DFT results

Calculations on Sc2YAl2N5 (#160) (+1.5% biaxial strain in the (0001) plane) with DFT-LDA yield a V/N of 11 Å³ per atom.
With r²SCAN, we obtain for MgYCu2 (#225) (remark: without LO-TO splitting) a highest-frequency Γ mode without LO–TO splitting of 238 cm^-1.
Calculations on C49 TiSi2 (Cmcm) (+1.5% uniaxial strain along [001]) with GGA-PBEsol yield an electronic density of states near the Fermi level (within about 0.2 eV) of 0.265 states/eV per atom, a strain energy of 2.632 meV per atom and a uniaxial normal stress (compression negative) of 3.947 GPa.
With AM05, we obtain for Li2BaGeSe2S2 (#42) a calculated lowest direct band-gap energy E_dir of 1.742 eV.
With GGA-PBEsol, we obtain for MoVP (#189) an electronic density of states near the Fermi level (within about 0.2 eV) of 0.795 states/eV per atom.
Calculations on SrAgSi (#194) with PET-OMat-S (machine-learned potential) yield a C44 of 23.32 GPa, a Poisson's ratio (Hill) of 0.304, a longitudinal wave speed c_L in a polycrystal of 3.943 km s⁻¹, a transverse wave speed c_T in a polycrystalline solid of 2.093 km s⁻¹ and a Debye characteristic temperature from elastic data of 236.4 K.
With GGA-PBEsol, we obtain for SrHg3Ga (#107) (-1.5% uniaxial strain along [100]) a calculated energy band gap of 0.0 eV.
With GGA-PBEsol, we obtain for TiRu2RhAl2 (#65) a V/N of 13 Å³ per atom.
With r²SCAN, we obtain for ordered HgS0.6Te0.4 (#119) a V/N of 30 Å³ per atom.
Calculations on Hf4AsPTe4 (#12) with r²SCAN (remark: doubtful: it includes the strain energy of another functional's geometry) yield an enthalpy of formation of -1.1 eV/atom.
With r²SCAN+D3(BJ), we obtain for C2INO (#2) a V/N of 21 Å³ per atom.
Calculations on Lu2NiZn (#38) with rev-vdW-DF2 yield an electronic density of states near the Fermi level (within about 0.2 eV) of 0.775 states/eV per atom and a mean magnitude of the group velocity on the Fermi surface of 3.277 10⁵ m/s.